Formula & Space group & System & Functional & Remark & Result \\
\hline
amorphous indium zinc oxide with an atomic In:Zn ratio of 1:5 & - & In atom (bonded to 5 O; 2.71 Å from the defect) at an O vacancy (charge +2; the missing O was bonded to 1 In and 3 Zn; nearest metals Zn at 1.7 Å, Zn at 1.9 Å, Zn at 2.5 Å, In at 2.7 Å and Zn at 3.3 Å) & LAK on r2SCAN geometries & such values missed their lab check, which had only other elements; a learned potential made the glass; includes a lasting rearrangement of the glass & indium-115 quadrupolar coupling C_Q -241 MHz \\
one O atom on suspended monolayer hexagonal BN with a tetravacancy of one N and its three bonded neighbours & - & position: landing site & r2SCAN+rVV10 & - & highest harmonic normal-mode frequency of the guest with all host atoms fixed 755 cm⁻¹; 2nd highest guest harmonic frequency in the rigid-sheet approximation 712 cm⁻¹; wavenumber of the guest's 3rd highest vibration in the harmonic approximation (sheet immobilized) 188 cm⁻¹ \\
Hf(OH)$_3$–OHf(OH)$_3$ + H2O (aqueous Hf–O cleavage, HfO$_2$ cluster model) & - & hydrolysis in pure water, 4 additional explicit water molecules & ωB97M-V/SMD//B3LYP-D4 & this method missed its lab check; the metal has fewer neighbors than in many solids, so may react far more easily than its film; the metal may hold too few waters; ωB97M-V's barriers on metals are below measured ones; forms with a further bridge, which can be much lower, were left out & ΔG‡ at 25 °C (maximum rise in G from the reactants or any prior minimum) 56.8 kJ mol⁻¹; log10 of the per-bond transition state theory rate in s⁻¹ at 25 °C in pure H2O 2.8 \\
gas-phase reaction W(CH$_3$)$_6$ + N$_2$H$_4$ → W(NH$_2$NH)(CH$_3$)$_5$ + CH$_4$ & - & - & r2SCAN-D4//ωB97X-D3(BJ) & the same calculation in ωB97M-V missed its lab check on transition metals' reaction enthalpies & enthalpy change of the reaction at 298 K -132.7 kJ mol⁻¹ \\
low-density a-InGaZnO$_4$ model with ρ = 5.24 g·cm⁻³ & - & O atom (neighbours Ga at 1.88 Å (which has 4 O), Ga at 1.96 Å (3 O), Zn at 2.02 Å (4 O), Zn at 2.20 Å (4 O); 3.05 Å from the defect) at an O vacancy holding one H (charge 0; as H on metal; the missing O was bonded to 2 Ga and 1 Zn; nearest metals Zn at 1.6 Å, Ga at 1.9 Å, Ga at 2.7 Å, Zn at 2.8 Å and Zn at 3.6 Å) & r2SCAN meta-GGA & not checked against measurements; a learned potential made the glass; this form is never the stable one in HSE06 & ¹⁷O isotropic hyperfine coupling constant -66.6 MHz; oxygen-17 principal hyperfine parameter A of smallest magnitude -56.4 MHz; principal ¹⁷O HFCC (middle in magnitude) -56.5 MHz; largest-magnitude principal value of the ¹⁷O hyperfine tensor -86.8 MHz \\
a shorted capacitor of wurtzite Al0.86Sc0.14N (0001) between MoSi2(110) electrodes & - & 8 cation planes thick, ordered alloy with zigzag chains of the rarer cation, tetragonal MoSi2 strained to fit the film, abrupt single-domain model & RPBE on r2SCAN+rVV10 geometries & the same calculation in r2SCAN+rVV10 missed its lab check; the electrode is strained by up to 7.5%; an electrode reconstructed; includes any change in the interface's bonding & change in electron barrier height on polarisation reversal (pointing away from the electrode minus towards it) -0.25 eV \\
alpha-As$_2$Te$_3$ & - & Pd$_\text{i}$, under the most favourable growth conditions for the dopant, Δμ_Pd = -1.05 eV relative to the elemental phase & r2SCAN+rVV10 with HSE06 band edges & a lower state may be missing; not checked against measurements & formation energy (charge +4, Fermi level at VBM) 1.19 eV; formation energy (charge +2, Fermi level at VBM) 1.05 eV; formation energy (charge +1, Fermi level at VBM) 1.11 eV; formation energy (charge 0, Fermi level at VBM) 1.14 eV; formation energy (E$_F$ = E$_g$/2) 1.14 eV \\
amorphous gallium zinc oxide with an atomic Ga:Zn ratio of 1:1 & - & O atom (bonded to 2 Ga and 1 Zn; 3.13 Å from the defect) at an O vacancy holding one H (charge -1; as H on metal; the missing O was bonded to 2 Ga and 1 Zn; nearest metals Zn at 1.7 Å, Ga at 1.7 Å, Ga at 2.1 Å, Zn at 3.4 Å and Ga at 3.5 Å) & LAK on r2SCAN geometries & such values missed their lab check; a learned potential made the glass; metals trap two of the electrons & C_Q(¹⁷O) 5.13 MHz \\
Al3 Ni2 & P-3m1, #164 & D5_13, tensile loading in the [2-1-10] direction under uniaxial stress & r2SCAN meta-GGA & past the first instability in r2SCAN & true stress at 17.5% elongation 26.2 GPa; true stress at 20% elongation 27.1 GPa; true stress at 22.5% elongation 27.4 GPa; true stress at 25% elongation 27.3 GPa; true stress at 27.5% elongation 26.7 GPa \\
gaseous ScCl3(NMe3)⁻ & - & doublet, anion of: trichloro(trimethylamine)scandium & ωB97X-D3(BJ) & - & ZPE 3.436 eV \\
aqueous cleavage of the Si-N bond of Si(OPO(OH)2)(OH)2-NHSiH3 (a cluster model of nitride in phosphoric acid) by H3PO4 with H3O⁺ & - & associative route in 1 M pre-associated etchant with 3 extra explicit solvent waters & ωB97M-V/SMD//B3LYP-D4 & this method missed its lab check; ωB97M-V's Si-N barriers are far below those from measured etch rates & ΔG‡ component at 25 °C from the electronic energy in vacuum 136.0 kJ mol⁻¹; continuum solvation contribution to the Gibbs energy of activation at 25 °C -100.1 kJ mol⁻¹; ZPE part of the Gibbs barrier (25 °C) -6.9 kJ mol⁻¹; ΔH‡_thermal (25 °C, excl. ZPE) 0.0 kJ mol⁻¹; −TΔ‡S (25 °C) -0.3 kJ mol⁻¹ \\
amorphous InGaZnO_x (In/Ga/Zn molar ratio 2/3/1) & - & Ga atom (bonded to 5 O at 1.83 to 2.20 Å), non-defective cell, melt-quench realization 8 & HSE06 on r2SCAN geometries & such values missed their lab check; a learned potential made the glass; the sign means little, as η is near 1 & ⁷¹Ga NMR quadrupolar coupling parameter C_Q -13.7 MHz \\
free-standing (100) slab of polar orthorhombic (Pca21) Hf$_{0.5}$Zr$_{0.5}$O$_2$ with 6 cation layers & - & c-axis polar, Hf and Zr planes alternating, 1×2 supercell, no adsorbates, 2 Gd replacing Hf plus 1 O vacancy per 51 Å² cell, dopants in the mid-film layers & r2SCAN+rVV10 & not checked against measurements; the doped film is only metastable & average bond-vector distortion on doping, cation layer 1 counted from the higher-vacuum-level face of the undoped film 0.36 Å; average bond-vector distortion on doping, cation layer 2 counted from the higher-vacuum-level face of the undoped film 0.42 Å; average bond-vector distortion on doping, cation layer 3 counted from the higher-vacuum-level face of the undoped film 0.38 Å; average bond-vector distortion on doping, cation layer 4 counted from the higher-vacuum-level face of the undoped film 0.13 Å; average bond-vector distortion on doping, cation layer 5 counted from the higher-vacuum-level face of the undoped film 0.04 Å; average bond-vector distortion on doping, cation layer 6 counted from the higher-vacuum-level face of the undoped film 0.01 Å \\
substitutional Hf on the Si site near the Si(001) surface covered with HfO$_2$ & - & 8.1 Å into the Si from interface 2, the lower (001) face of Si against HfO2, at a site bonded to 4 Si & HSE06 hybrid DFT & one site in one model; a metastable level; includes a wider rearrangement of the stack; its depth differs with its charge; includes rebonding & vertical charge transition level above the Si VBM (charge +2 → +1) 0.31 eV; E$_{rel}$ (q: +2 → +1, after the vertical transition) 0.17 eV; vertical charge transition level above the Si VBM (charge +1 → +2) -0.24 eV; E$_{rel}$ (q: +1 → +2, after the vertical transition) 0.39 eV; mass-weighted structural difference between the equilibrium geometries in charge states +2 and +1 7.7 amu^½ Å \\
glassy Ga$_2$O$_3$ & - & O atom (bonded to 3 Ga at 1.87 to 1.98 Å), non-defective cell, melt-quench realization 6 & HSE06 on r2SCAN geometries & such values missed their lab check; a learned potential made the glass & C_Q(¹⁷O) -2.85 MHz \\
A-La$_2$O$_3$ & - & F$_\text{O}$–Zr$_\text{La}$ center, charge -1, spin 1/2, on the O site with 6 La at a mean 2.73 Å, about C1 symmetry, nucleus: La with 7 O at 2.30 to 2.92 Å, 3.68 Å from the atom with the most spin & DD-PBE0 on HSE06 geometries & the cell is far too small for this state & spin density integrated over the atom's Voronoi cell 0.089 electrons \\
bromine-terminated Si(001)-2×1 surface & - & neutral Al atom on Si's site, in-plane supercell area 2.36 nm² & HSE06-D3(BJ)//r2SCAN+rVV10 & r2SCAN+rVV10 missed its lab check; its electronic state is in doubt & E$_{seg}$, 9th → 1st (outermost) layer (negative if favorable) -0.74 eV; segregation energy from layer 9 to layer 2, negative if favorable -0.04 eV; third-layer segregation energy between the dimer rows, referenced to the ninth layer, negative if favourable -0.19 eV; E(layer 3, under a dimer row) − E(layer 9) 0.14 eV; layer-9-to-layer-4 segregation energy, inter-row position, negative values favour segregation -0.14 eV; E$_{seg}$(9→4), site below a dimer row, negative = favourable 0.10 eV \\
rocksalt-structured AlN with 4.17% of its cation sites taken by Mg and 4.17% by Ge & - & σ = 0, single SQS configuration, Al$_{44}$Mg$_2$Ge$_2$N$_{48}$ & r2SCAN+rVV10 & - & cell volume normalised by the number of cation sites 16.61 Å³ \\
O-site F in amorphous In-Ga mixed oxide ([In]:[Ga] = 1:1) & - & In–O bond distances of 2.05, 2.06 and 2.09 Å at this oxygen site before the defect is introduced & HSE06 hybrid DFT & a learned potential made the glass; not checked against measurements; one site in one model & Fermi level, counted upwards from the conduction band minimum, at which the ion takes two electrons and parts into a neutral O vacancy and a distant ion (charge +1) 0.37 eV \\
amorphous InGaZnO_x (In/Ga/Zn molar ratio 10/1/1) & - & 105 O atoms, non-defective cell, melt-quench realization 7 & HSE06 on r2SCAN geometries & such values missed their lab check; a learned potential made the glass & mean absolute ¹⁷O quadrupolar coupling constant C_Q over all sites 3.30 MHz; average magnitude of C_Q(¹⁷O) for the 42 O atoms bonded to 3 metals 4.61 MHz; average magnitude of C_Q(¹⁷O) for the 62 O atoms bonded to 4 metals 2.44 MHz \\
amorphous gallium zinc oxide with an atomic Ga:Zn ratio of 1:5 & - & O atom (bonded to 4 Zn; 3.89 Å from the defect) at interstitial H (charge -1; as a hydroxyl; nearest metals Zn at 2.4 Å, Zn at 2.5 Å, Zn at 2.5 Å, Zn at 2.8 Å and Zn at 3.1 Å) & r2SCAN meta-GGA & such values missed their lab check; a learned potential made the glass; it may ionize in a larger cell; metals trap two of the electrons, and in HSE06 such forms are almost never as stable as charge +1 & C_Q(¹⁷O) -1.71 MHz; asymmetry parameter η of the electric field gradient tensor 0.59 \\
reaction Mo(PhMe)2* → Mo(cyclo[C(CH2)CHCHCHCHCH])(PhMe)* + H* on Mo(110) precovered with 9.1 H per nm² & - & slab cell with a surface area of 1.75 nm² & RPBE//rev-vdW-DF2 & - & coverage-induced shift of the transition-state energy from its clean-surface value, both relative to the gas phase 0.26 eV \\
wurtzite GaN & P63mc & As on N's site next to Fe on Ga's site, charge -1, spin 2, about C1 symmetry, nucleus: Ga with 4 N at 1.94 to 1.95 Å, 4.64 Å from the atom with the most spin & r2SCAN on HSE06 geometries & the isotropic part lacks core polarization; in a test radical the isotropic part was over 25% off the all-electron value & Fermi contact term for ⁶⁹Ga 21.6 MHz; b(⁶⁹Ga) (axial hf term, A∥ = a + 2b) 1.09 MHz \\
alpha-cristobalite SiO$_2$ (101) surface carrying 4.9 × 10¹⁴ single silanols/cm² & - & band of the O-H stretch of hydrogen-bonded OH bonded to Si (one mode per cell) at the reacting site after the step O-HfBr3* + H2S → O-HfBr2(SH)* + HBr (earlier: HfBr4 binds at O-H and loses Br as HBr), 1.6 nm² per periodic cell & rev-vdW-DF2 & the product may have lower forms & average length of the stretching bonds 0.992 Å \\